{"compound": "parallel bilayer of H-WTe2 on ZrS2 in AbC BcB stacking", "system": "site letters run upward, cations lowercase and anions uppercase, layers constrained to equal in-plane lattice constants", "method": "rev-vdW-DF2", "remark": "not checked against measurements; rough, as the gap is nearly or fully closed", "vacuum-aligned VBM (upper-side vacuum) [eV]": -4.985, "E_CBM − E_vac (top side) [eV]": -5.043}
{"compound": "bilayer of GaSe-type Ga2SSe (S-Ga-Ga-Se from the bottom) on H-MoTe2 in AbA BaaB stacking", "system": "site letters run upward, cations lowercase and anions uppercase, layers constrained to equal in-plane lattice constants", "method": "rev-vdW-DF2 with spin-orbit coupling", "remark": "not checked against measurements", "VBM at K relative to the vacuum level above [eV]": -4.823, "contribution of layer 1 from the bottom to the valence band maximum [%]": 100, "contribution of layer 2 from the bottom to the valence band maximum [%]": 0.00, "K-valley conduction band edge Ec relative to the vacuum level on the upper side [eV]": -3.976, "CBM weight on layer 1 from the bottom [%]": 100, "CBM weight on layer 2 from the bottom [%]": 0.00}
{"compound": "PtSSe/ZrS2 van der Waals bilayer in AbC AbC stacking, upper PtSSe layer with S facing ZrS2, Se facing vacuum and Pt in between", "system": "site letters run upward, cations lowercase and anions uppercase, layers constrained to equal in-plane lattice constants", "method": "optB86b-vdW", "remark": "not checked against measurements", "vacuum-aligned VBM (upper-side vacuum) [eV]": -5.494, "E_CBM − E_vac (top side) [eV]": -4.875}
{"compound": "antiparallel-oriented AlSe-on-SnS2 heterobilayer (GaSe-type AlSe), AbC-BaaB", "system": "site letters run upward, cations lowercase and anions uppercase, layers constrained to equal in-plane lattice constants", "method": "rev-vdW-DF2", "remark": "not checked against measurements", "vacuum-aligned VBM (upper-side vacuum) [eV]": -6.014, "E_CBM − E_vac (top side) [eV]": -5.454}
{"compound": "a bilayer of PtSSe (S-Pt-Se from the bottom) in AbC BcA stacking", "system": "sites lettered from the bottom, anions in capitals", "method": "HSE06 on r²SCAN+rVV10 geometries", "remark": "not checked against measurements", "E_VBM − E_vac (top-side vacuum, k at 0.25 of Γ→K) [eV]": -5.427, "contribution of layer 1 from the bottom to the valence band maximum [%]": 60, "contribution of layer 2 from the bottom to the valence band maximum [%]": 40, "vacuum-aligned CBM at fractional position 0.73 along Γ→K (top-side vacuum reference) [eV]": -3.921, "CBM weight on layer 1 from the bottom [%]": 10, "CBM weight on layer 2 from the bottom [%]": 90}
{"compound": "SnSSe/PtSe2 van der Waals bilayer in AbC AbC stacking, upper SnSSe layer with Se facing PtSe2, S facing vacuum and Sn in between", "system": "site letters run upward, cations lowercase and anions uppercase, layers constrained to equal in-plane lattice constants", "method": "rev-vdW-DF2", "remark": "not checked against measurements", "vacuum-aligned VBM (upper-side vacuum) [eV]": -5.914, "E_CBM − E_vac (top side) [eV]": -5.583}
{"compound": "α-In2Se3-type single layer of AlInSSe2 whose five atomic planes run Se, Al, S, In, Se from the bottom up", "system": "reversed polarity (4-fold metal at top), cell clamped to the polar one (4-fold metal at bottom)", "method": "DFT-LDA", "remark": "not checked against measurements", "vacuum-aligned VBM (upper-side vacuum) [eV]": -5.334, "E_CBM − E_vac (top side) [eV]": -3.904}
{"compound": "ZrSSe/GaSe (top/bottom) heterobilayer, AbbA BcA, ZrSSe layer sequence Se-Zr-S from below", "system": "site letters run upward, cations lowercase and anions uppercase, layers constrained to equal in-plane lattice constants", "method": "rev-vdW-DF2 with spin-orbit coupling", "remark": "not checked against measurements", "E_VBM − E_vac (top-side vacuum, k at 0.14 of Γ→K) [eV]": -5.878, "contribution of layer 1 from the bottom to the valence band maximum [%]": 80, "contribution of layer 2 from the bottom to the valence band maximum [%]": 20, "vacuum-aligned CBM at M (top-side vacuum reference) [eV]": -5.308, "CBM weight on layer 1 from the bottom [%]": 0.00, "CBM weight on layer 2 from the bottom [%]": 100}